First-principles data

Mg2Cd2S3Te in P3m1, (11-20) facet, thickness t = 10.5 Å | vdW-DF2 | ionization potential: 5.55 eV
Sn6GeSi9 in Cm, B substituting for Si (site 8 of 9), 1 in 27 | LDA (remark: doubtful: it includes the strain energy of another functional's geometry) | substitution energy E_sub: 1.14 eV
AcMoGeO6 in P312 | PBEsol | density of states N(E) averaged over approximately E_F ± 0.4 eV: 0.387 states/eV per atom | electron spin polarization in an energy window around E_F: 44.58 % | largest on-site spin moment: 0.670 μ_B
Mg2AgInS4 in Cm, (010) facet, thickness t = 4.1 Å | PBEsol | E_surf: 0.43 J m⁻²
Zn2OS in I-42d, (110) facet, thickness t = 7.0 Å | HSE06 | computed electronic band gap: 2.99 eV; vs lab value: ZnO0.5S0.5 (alloy): band gap = 2.6 eV (films by pulsed laser deposition and ALD)
SrAg5Se4 in Immm, (100) facet, thickness t = 6.3 Å | r2SCAN | E_surf: 0.47 J m⁻²
AuZn4Ga in P4/mmm | PBEsol | E_f: -0.08 eV/atom
Rh2NiGa3 in P4/mmm, Al substituting for Ga (14-fold site), 1 in 12 | r2SCAN | cell parameter a: 3.001 Å | unit-cell parameter c: 8.652 Å | average nearest-neighbor distance at the 14-coordinate dopant site: 2.714 Å | relative change in volume per atom: -0.188 %
Hf2Ta2C3 in P-1, Ta_Hf^0, 35-atom simulation cell | r2SCAN | average nearest-neighbor outward relaxation at the defect site: -0.032 Å | maximum change in position of a host atom: 0.040 Å
Be2Hf in Cmmm | HSE06 | V/N: 13.1 Å³ per atom
TaZn8 in I4/mmm | HSE06 | computed electronic band gap: 0.00 eV
CsVS2 in C2/c | PET-OMat-S (machine-learned potential) | lowest ω_opt(Γ) (< 0 if imaginary): 37.30 cm-1
Co2Pt2Ni5 in C2/m | HSE06 (remark: doubtful: it relaxed to a cell whose proportions differ from the given one's by over 8%) | V/N: 12.7 Å³ per atom
CoPtCu in I4mm | r2SCAN | density of states N(E) averaged over approximately E_F ± 0.2 eV: 0.548 states/eV per atom | average band velocity magnitude at E_F: 4.617 10⁵ m/s | electron spin polarization in an energy window around E_F: -43.77 % | largest on-site spin moment: 2.113 μ_B
MgZnGeSiAs4 in I-4 | PBEsol | E_f: -0.19 eV/atom
Eu2Ca4Sn3Pb5 in C2 | PBEsol | magnetization M: 0.99 μ_B/atom